Calculated properties

inward hopping of P at the Al termination of Al3Ti(110), P areal density 1.4 nm⁻², from the energetically preferred site in the top 2.15 Å to that 2.15–5 Å below the surface
functional: RPBE on rescaled rev-vdW-DF2 geometries
remark: not checked against measurements; a host atom moved far off its site; metastable, as a structure with a displaced host atom lies over 1 eV lower; the saddle leads to a state with a displaced host atom; not the effective barrier, as the route passes a lower minimum that would trap the atom
saddle-point energy relative to the initial site, ZPE not included: 0.61 eV

inward transport of F at the Si-terminated hexagonal MoSi2(10-11) surface, 4 F adatoms per cell (5.6 per nm²), the least tightly bound one going from its lowest-energy absorbed state up to 2.15 Å deep to the lowest-energy one 2.15–4.3 Å deep, the rest staying on the surface
functional: RPBE on rescaled rev-vdW-DF2 geometries
remark: not checked against measurements; metastable, as a structure with a displaced host atom lies lower; the saddle leads to a state with a displaced host atom; not the effective barrier, as the route passes a lower minimum that would trap the atom
saddle-point energy relative to the initial site, ZPE not included: 0.25 eV

inward diffusion of N at the Si-terminated tetragonal WSi2(112) surface, 1.2 N atoms/nm², from its most stable site up to 2.15 Å deep to that 2.15 to 4.3 Å deep
functional: RPBE on rescaled rev-vdW-DF2 geometries
remark: not checked against measurements; not the effective barrier, as the route passes a lower minimum that would trap the atom
saddle-point energy relative to the initial site, ZPE not included: 1.17 eV

diffusion of N toward the bulk at the Ni/Si-terminated NiSi(010) surface, cell axes with b < a < c, 1.7 N/nm², from the most stable site within the top 2.15 Å to the most stable site 2.15–4.3 Å below the surface
functional: BEEF-vdW on rescaled rev-vdW-DF2 geometries
remark: not checked against measurements; a host atom moved far off its site; metastable, as a structure with a displaced host atom lies lower; the saddle leads to a state with a displaced host atom; not the effective barrier, as the route passes a lower minimum that would trap the atom
saddle-point energy relative to the initial site, ZPE not included: 0.95 eV

inward diffusion of C at the Al/Rh-terminated RhAl(110) surface, 1.3 C atoms/nm², from its most stable site up to 2.15 Å deep to that 2.15 to 4.3 Å deep
functional: RPBE on rescaled rev-vdW-DF2 geometries
remark: not checked against measurements; not the effective barrier, as the route passes a lower minimum that would trap the atom
saddle-point energy relative to the initial site, ZPE not included: 1.60 eV

outward diffusive transport of F at the mixed Si–Ti termination of TiSi(210), axes b < c < a, the most weakly bound atom of an adsorbed layer of 10.3 F atoms/nm² (10 per cell), with the others left on the surface, from its most stable site 2.15 to 4.3 Å deep to that up to 2.15 Å deep
functional: BEEF-vdW on rescaled rev-vdW-DF2 geometries
remark: not checked against measurements; not the effective barrier, as the route passes a lower minimum that would trap the atom
saddle-point energy relative to the initial site, ZPE not included: 0.77 eV

out-diffusion of hydrogen at the stepped (321) surface of molybdenum, most weakly bound atom of a 10.8 atoms/nm² H adlayer (6 per cell), the rest remaining adsorbed, from its most stable site at a depth of 2.15–4.3 Å to its most stable subsurface site within 2.15 Å of the surface
functional: r2SCAN+rVV10 on rescaled rev-vdW-DF2 geometries
remark: not checked against measurements; not the effective barrier, as the route passes a lower minimum that would trap the atom
saddle-point energy relative to the initial site, ZPE not included: 0.33 eV

inward diffusion of O at the Ir(111) surface, 1.7 O atoms/nm², from its most stable site up to 2.15 Å deep to that 2.15 to 4.3 Å deep
functional: r2SCAN+rVV10 on rescaled rev-vdW-DF2 geometries
remark: not checked against measurements; magnetic, but relaxed without spin; the saddle leads to a state with a displaced host atom; not the effective barrier, as the route passes a lower minimum that would trap the atom
saddle-point energy relative to the initial site, ZPE not included: 3.35 eV

O diffusion into the Pd(111) surface, O areal density 1.7 nm⁻², from the energetically preferred site in the top 2.15 Å to that 2.15–4.3 Å below the surface
functional: RPBE on rescaled rev-vdW-DF2 geometries
remark: not checked against measurements; not the effective barrier, as the route passes a lower minimum that would trap the atom
saddle-point energy relative to the initial site, ZPE not included: 0.94 eV

outward hopping of O atoms at the Al-terminated (001) facet of θ-CuAl2, most weakly bound atom of a 9.6 atoms/nm² O adlayer (7 per cell), the rest remaining adsorbed, from its most stable site at a depth of 2.15–5 Å to its most stable subsurface site within 2.15 Å of the surface
functional: BEEF-vdW on rescaled rev-vdW-DF2 geometries
remark: not checked against measurements; the layer reconstructs the surface, and other reconstructions may be lower; a whole plane shifted sideways, so it may depend on the slab's size; a lower minimum on the inner side makes the barrier from there higher; not the effective barrier, as the route passes a lower minimum that would trap the atom
saddle-point energy relative to the initial site, ZPE not included: 0.56 eV

S out-diffusion at the W(100) surface, S at 1.2 atoms/nm², initial state the most stable site 2.15–4.3 Å beneath the surface, final state the most stable surface site
functional: r2SCAN+rVV10 on rescaled rev-vdW-DF2 geometries
remark: not checked against measurements; a host atom moved far off its site; the saddle leads to a state with a displaced host atom; not the effective barrier, as the route passes a lower minimum that would trap the atom
saddle-point energy relative to the initial site, ZPE not included: 0.62 eV

inward diffusion of N at the Si-terminated C54-TiSi2(111) surface, axes a < b < c, the most weakly bound atom of an adsorbed layer of 4.4 N atoms/nm² (3 per cell), with the others left on the surface, from its most stable site up to 2.15 Å deep to that 2.15 to 4.3 Å deep
functional: RPBE on rescaled rev-vdW-DF2 geometries
remark: not checked against measurements; the clean surface is partly reconstructed; a lower route may have been missed; not the effective barrier, as the route passes a lower minimum that would trap the atom
saddle-point energy relative to the initial site, ZPE not included: 1.33 eV